association complex formed by ReCl5 and BH3 in the gas phase before they exchange ligands to yield ReHCl4 and BH2Cl, triplet electronic state | ωB97X-D3(BJ) | boron–chlorine distance for the bond that the reaction forms: 2.22 angstrom | boron-chlorine bond order from Mayer analysis for the bond that the reaction forms: 0.42
gas-phase addition MoO2(acac)2 + BCl3 → MoO(BCl2O)(acac)2Cl, acac: acetylacetonate | ωB97X-D3(BJ) | internuclear distance R(B-Cl) of the ruptured bond in the reaction product: 3.32 angstrom | Mayer bond order (MBO) of the cleaved B–Cl bond in the product: 0.00 | Mo–Cl internuclear separation for the product's new bond: 2.37 angstrom | Mayer's bond order for the new molybdenum-chlorine bond in the reaction product: 1.10 | B–O internuclear separation for the product's new bond: 1.32 angstrom | Mayer's bond order for the new boron-oxygen bond in the reaction product: 1.43